| Formula | Symmetry | System | Theory | Formation energy [eV/atom] |
|---|---|---|---|---|
| Th2Ni11Zn6 | #166 | - | DFT (r2SCAN) | -0.3 |
| tantalum trisulfide (TaS3) | #12 | spin polarization neglected | r2SCAN+rVV10 | -0.9 |